trigonal Hf$_2$Se$_6$Zr (P$\bar{3}$m1) by PBE+D3(BJ) → lattice parameter a 3.725 Å, cell length c 18.18 Å, mass per unit volume 7.010 g/cm^3, average nearest-neighbor distance 2.674 Å, d$_{min}$(Se–first shell) 2.671 Å, maximum distance from Se to its first-shell neighbors 2.680 Å
monoclinic C$_2$GeSi$_9$ (Pm), +2% uniaxial strain along [100] by PBEsol → lattice parameter a 6.396 Å, unit-cell parameter b 3.520 Å, cell length c 8.743 Å, mass per unit volume 2.948 g/cm^3, average nearest-neighbor distance 2.091 Å, d$_{min}$(C–first shell) 1.916 Å
orthorhombic Ag$_3$Cu$_2$GaNi$_2$ (Pmmm) by PBE → lattice parameter a 3.824 Å, unit-cell parameter b 4.055 Å, cell length c 7.317 Å, mass per unit volume 9.335 g/cm^3, average nearest-neighbor distance 2.621 Å, d$_{min}$(Cu–first shell) 2.633 Å
orthorhombic Ni$_3$O$_5$Sr$_2$ (Immm) by PBE+U → lattice parameter a 3.397 Å, unit-cell parameter b 4.026 Å, cell length c 18.44 Å
Nb2Mo4IrPt (Pm) by LDA → lattice parameter a 4.979 Å, unit-cell parameter b 4.966 Å, cell length c 4.991 Å, mass per unit volume 12.88 g/cm^3, average nearest-neighbor distance 2.537 Å, β (conventional cell) 90.28 deg
monoclinic Cl$_4$CuSb (C2/m) by PBE+D3(BJ) → lattice parameter a 11.88 Å, unit-cell parameter b 3.758 Å, cell length c 6.626 Å, mass per unit volume 3.697 g/cm^3, average nearest-neighbor distance 2.586 Å, β (conventional cell) 96.51 deg
rhombohedral Ga$_2$InO$_6$Sc (R3), -1.5% biaxial strain in the (0001) plane by r²SCAN → lattice parameter a 5.147 Å, cell length c 13.99 Å, mass per unit volume 6.133 g/cm^3, average nearest-neighbor distance 1.960 Å, d$_{min}$(In–first shell) 2.097 Å, maximum distance from In to its first-shell neighbors 2.241 Å
tetragonal CoSn$_2$ (I4/mcm), -1.5% biaxial strain in the (001) plane by PBEsol → lattice parameter a 6.184 Å, cell length c 5.457 Å, mass per unit volume 9.433 g/cm^3, average nearest-neighbor distance 2.678 Å, d$_{min}$(Co–first shell) 2.678 Å, maximum distance from Co to its first-shell neighbors 2.728 Å [experiment: unstrained CoSn2 (C16, I4/mcm): a = 6.363, c = 5.456 Å]
tetragonal Se$_4$TeZn$_5$ (I$\bar{4}$m2) by r²SCAN → lattice parameter a 4.078 Å, cell length c 28.67 Å, mass per unit volume 5.366 g/cm^3, average nearest-neighbor distance 2.480 Å
orthorhombic CoKO$_2$ (Cmme), +1% biaxial strain in the (001) plane by LDA → lattice parameter a 5.267 Å, unit-cell parameter b 5.269 Å, cell length c 7.662 Å, mass per unit volume 4.062 g/cm^3, average nearest-neighbor distance 2.018 Å, d$_{min}$(O–first shell) 1.723 Å [experiment: unstrained CoKO2 (tetragonal, P4/nmm): density 3.65 g/cm³ (powder, directly measured, not X-ray density)]
tetragonal AlPrSn (I4$_1$md), +3% biaxial strain in the (001) plane by PBE → lattice parameter a 4.594 Å, cell length c 15.69 Å, mass per unit volume 5.750 g/cm^3, average nearest-neighbor distance 2.902 Å, d$_{min}$(Al–first shell) 2.613 Å, maximum distance from Al to its first-shell neighbors 2.643 Å
trigonal MoS$_4$Te$_4$W$_3$ (P3m1), +1% biaxial strain in the (0001) plane by rev-vdW-DF2 → lattice parameter a 3.377 Å, cell length c 26.34 Å, mass per unit volume 8.207 g/cm^3, average nearest-neighbor distance 2.563 Å, d$_{min}$(Mo–first shell) 2.441 Å, maximum distance from Mo to its first-shell neighbors 2.724 Å
orthorhombic AgAuClI (Pmm2) by PBE+D3(BJ) → lattice parameter a 4.021 Å, unit-cell parameter b 4.384 Å, cell length c 5.798 Å, mass per unit volume 7.590 g/cm^3, average nearest-neighbor distance 2.674 Å
W3MoSi8 (C2/m), -1.5% biaxial strain in the (001) plane by PBEsol → lattice parameter a 12.20 Å, unit-cell parameter b 3.153 Å, cell length c 8.486 Å, mass per unit volume 9.259 g/cm^3, average nearest-neighbor distance 2.571 Å, d$_{min}$(Mo–first shell) 2.569 Å
BiSb$_3$Se$_3$Te$_3$, two-dimensional (2D) nanosheet by r²SCAN → lattice parameter a 4.186 Å, unit-cell parameter b 7.251 Å, average nearest-neighbor distance 2.893 Å, thickness d from the bottommost to the topmost atom 7.437 Å
trigonal Mo$_2$S$_2$SeTe (P3m1), +1.2% biaxial strain in the (0001) plane by PBE+D3(BJ) → lattice parameter a 3.298 Å, cell length c 12.55 Å, mass per unit volume 6.496 g/cm^3, average nearest-neighbor distance 2.507 Å, d$_{min}$(Te–first shell) 2.695 Å, maximum distance from Te to its first-shell neighbors 2.695 Å